compound  case  theory  remark  result
the gas-phase dissociation CoCl2Br → CoClBr + Cl  -  PBE0-D3(BJ)//ωB97X-D3(BJ)  not checked against measurements  energy required to break the bond at T = 0 K 1.97 eV
surface reaction Zn(C2H5)(ads) + RuF5(ads) → Zn(C2H5)F(ads) + RuF4(ads) on Ru(0001)  -  harmonic transition-state theory on rev-vdW-DF2  this method missed its lab check on barriers; further bonds break past the saddle  lg(kf/s⁻¹) at 200 °C, site-normalised, unit coverages 12.0; lg(kf/s⁻¹) at 300 °C, site-normalised, unit coverages 12.1; lg(kf/s⁻¹) at 400 °C, site-normalised, unit coverages 12.2; log₁₀(k_−1/s⁻¹), reverse step, per site with θ = 1 for each reacting adsorbate, T = 300 °C 8.8
a-Al2O3 functionalized with OH at 7.2 groups/nm²  Cl atom (bonded to Si; Cl-Si 2.21 Å; one of 2 alike) of intact adsorbed Si2Cl6, coverage 0.90 per nm²  PBEsol ΔSCF on r²SCAN+rVV10 geometries  its lab check passed, but had no case like this; one small patch, and a learned potential made the glass; the surface is metastable, as it has a lower form; a bond of the surface opens  Cl 2p3/2 BE (vs. E_vac of the adsorbate-free surface, one-point calibration to experiment) 203.81 eV
the reaction Mo(CH2CHCH2)Cp(CO)2* → Mo(CH2CHCH2)(CO)2* + (Cp)* on Mo(110) precovered with 4.6 H per nm²  1.75 nm² cell  optB88-vdW//rev-vdW-DF2  the same calculation in rev-vdW-DF2 missed its lab check on clean surfaces' barriers; DFT didn't follow the whole path  ETS − E(gas-phase reactant) -2.91 eV
one tin atom on an unsupported, defect-free monolayer of GaS  where it lands, in a periodic sheet of 64 atoms  HSE06+rVV10 on r²SCAN+rVV10 geometries  -  ε_HOMO relative to E_vac on the atom's side -4.56 eV; LUMO level, with the atom-side vacuum level as zero -3.78 eV
polar orthorhombic HfO2 (space group 29) with cation-site B at 6.25% and compensating O vacancies on 1.56% of the O sublattice  stress-free, one quasi-random Hf30B2O63 cell, uniform polarization reversal with oxygen crossing the cation planes, through Pbcm  LDA  not checked against measurements  polarization reversal barrier 217.2 meV per formula unit; energy of the switched state relative to the initial state, with the dopant sites unchanged 17.9 meV per formula unit; spontaneous polarization Ps (half the switched charge along c) 72.7 μC cm⁻²
an O vacancy with added NH near the interface of amorphous HfO2 on amorphous In2O3  0.0 Å into the amorphous HfO2 from interface 1  HISS  one site in one model; shallow levels aren't counted; the passivant doesn't stay bonded at the defect; includes a wider rearrangement of the stack; its depth differs with its charge  stable charge state at the VBM of amorphous In2O3 4 e; q(EF = E_CBM), a-In2O3 0.00 e
α-cristobalite SiO2(101) with 4.9 Q³ silanols/nm²  C atom (in a molecule with no bond to the surface; bonded to 2 H and 2 C) of intact adsorbed EtCOOH, coverage 0.61 per nm²  r²SCAN ΔSCF on r²SCAN+rVV10 geometries  its lab check passed, but had no case like this  C 1s BE (vs. E_vac of the adsorbate-free surface, one-point calibration to experiment) 291.12 eV